Calculated properties

LiYZnAl [#216]; DFT (r2SCAN); net magnetization 0.00 μB/atom
KAlF4 [Pnma]; DFT (r2SCAN); net magnetization 0.00 μB/atom
PdSb3As3P [Pm-3m]; DFT-LDA; net magnetization 0.00 μB/atom
SnSbTe₂Cl [#160]; r2SCAN+rVV10; net magnetization 0.00 μB/atom
Mg₂Hg [#62]; DFT (r2SCAN); net magnetization 0.00 μB/atom
Ti₂O₃(C₂O₄) [#2]; r2SCAN+rVV10; net magnetization 0.00 μB/atom
Pd₄HgIn₃ [#123]; DFT (PBEsol); net magnetization 0.00 μB/atom
KMgC₃Sb [#164]; r2SCAN+rVV10; net magnetization 0.00 μB/atom
Th₂IrSi₃ [#44]; DFT (r2SCAN); net magnetization 0.00 μB/atom
K₅CdAs₂ [#164]; r2SCAN+rVV10; net magnetization 0.00 μB/atom
Li4PtH6 [C2/m]; DFT (r2SCAN); net magnetization 0.00 μB/atom
Rb₂InBrCl₂ [#71]; optB86b-vdW; net magnetization 0.00 μB/atom
Mn₂VGa [#225]; DFT (r2SCAN); net magnetization 1.11 μB/atom; vs measured: saturation moment per atom 0.415 μB (L2_1)
KNaNb₂O₆ [#146]; DFT (PBEsol); net magnetization 0.00 μB/atom
YBi3Te4 [Pm-3m]; DFT (PBE); net magnetization 0.00 μB/atom
antifluorite Rb₂Se [#225]; r2SCAN+rVV10; net magnetization 0.00 μB/atom
BaSr₂Ge₂N₂ [#11]; r2SCAN+rVV10; net magnetization 0.00 μB/atom
YBr₂ [#139]; r2SCAN+rVV10; net magnetization 0.00 μB/atom
NiRuIr [#44]; DFT (r2SCAN); net magnetization 0.00 μB/atom
Sm₃CuGeS₇ [#173]; DFT (r2SCAN) (remark: 4f moments left out); net magnetization 0.00 μB/atom
TiNiBe₂ [#225]; DFT (r2SCAN); net magnetization 0.00 μB/atom
CaZrS2 [R-3m]; DFT (r2SCAN); net magnetization 0.00 μB/atom
Suzuki-type Na₆MgCl₈; DFT (r2SCAN); net magnetization 0.00 μB/atom
RbTlMg₃Te₄ [#3]; r2SCAN+rVV10; net magnetization 0.00 μB/atom